rhombohedral BaNi6Cr6GeO18 (space group #148) by r2SCAN => incompressibility 171 GPa, shear elastic modulus 98 GPa, E 247 GPa
monoclinic Y5AsP3 (space group #8) by r2SCAN => incompressibility 73 GPa, shear elastic modulus 50 GPa, E 121 GPa
TiVO2 (space group P63/mmc) by r2SCAN => incompressibility 220 GPa, shear elastic modulus 137 GPa, E 341 GPa
monoclinic Zr3W2O10 (space group #14) by HSE06 => incompressibility 247 GPa, shear modulus calculated with the HSE06 hybrid functional 116 GPa, HSE06 Young's modulus 301 GPa